Simulation summary

Q: What does SevenNet-l3i5 (machine-learned potential) give for ZrMoN2 in P-3m1?
A: The lowest optical phonon at the zone centre (negative if imaginary) is 83.21 cm⁻¹.

Q: What does CHGNet 0.3.0 (machine-learned potential) give for TiTaO4 in R-3m?
A: The lowest optical phonon at the zone centre (negative if imaginary) is 65.25 cm⁻¹.

Task: estimate the DFT-PBEsol result for AgTlI2 in I4/mcm ((001) plane strained biaxially by -1%).
Answer: lowest optical phonon at the zone centre (negative if imaginary) 22.30 cm⁻¹

Q: What does PET-MAD-S 1.6 (machine-learned potential) give for In3GaSe4 in I-42m?
A: The lowest optical phonon at the zone centre (negative if imaginary) is -35.79 cm⁻¹.

Task: estimate the PET-MAD-S 1.6 (machine-learned potential) result for LiInTe2 in P3m1.
Answer: lowest optical phonon at the zone centre (negative if imaginary) 33.35 cm⁻¹

Task: estimate the SevenNet-0 (machine-learned potential) result for ErTaO2S2 in R-3m.
Answer: lowest optical phonon at the zone centre (negative if imaginary) -148.0 cm⁻¹

Task: estimate the SevenNet-l3i5 (machine-learned potential) result for InAl2As3 in P3m1.
Answer: lowest optical phonon at the zone centre (negative if imaginary) 52.39 cm⁻¹

Task: estimate the SevenNet-l3i5 (machine-learned potential) result for Sr2HfSnO6 in I4/m.
Answer: lowest optical phonon at the zone centre (negative if imaginary) -85.45 cm⁻¹

Task: estimate the PET-MAD-S 1.6 (machine-learned potential) result for Hg2PbP2 in P-4m2.
Answer: lowest optical phonon at the zone centre (negative if imaginary) 35.18 cm⁻¹

Q: What does DFT-PBE give for NbWO4 in Cmmm (+3% biaxial strain in the (001) plane, other dimensions held)?
A: The lowest optical phonon at the zone centre (negative if imaginary) is 146.4 cm⁻¹.

Task: estimate the PET-MAD-S 1.6 (machine-learned potential) result for PbSnC2 in P3m1.
Answer: lowest optical phonon at the zone centre (negative if imaginary) 56.23 cm⁻¹

Task: estimate the rigid-ion Morse (force field) result for Mg3ZnO4 in Pm-3m ((001) plane strained biaxially by -1%).
Answer: lowest optical phonon at the zone centre (negative if imaginary) 177.4 cm⁻¹

Task: estimate the EAM (force field) result for Fe4Co3Ni in P4/mmm.
Answer: lowest optical phonon at the zone centre (negative if imaginary) 78.08 cm⁻¹

Q: What does GFN1-xTB (tight binding) give for cooperite (PtS) (under biaxial strain of +2% in the (001) plane, other dimensions fixed) (remark: doubtful: it relaxed to a cell whose proportions differ from the given one's by over 8%)?
A: The lowest optical phonon at the zone centre (negative if imaginary) is 75.60 cm⁻¹.

Task: estimate the DFT (LDA) result for KNbSe3 in R3m.
Answer: lowest optical phonon at the zone centre (negative if imaginary) 13.56 cm⁻¹

Q: What does SevenNet-l3i5 (machine-learned potential) give for MgCdZn2Te4 in P3m1?
A: The lowest optical phonon at the zone centre (negative if imaginary) is 27.20 cm⁻¹.